{"formula": "VSi2", "sg": "P6222", "case": "P bound to the V vacancy, P coordinated by 8 Si and 4 V, one Si atom displaced from its own site onto the V sublattice", "xc": "r²SCAN", "shortest P-Si distance [Å]": 2.36, "shortest P-V distance [Å]": 2.47, "distance of P from the nearest ideal Si site (a vacated one) [Å]": 0.26}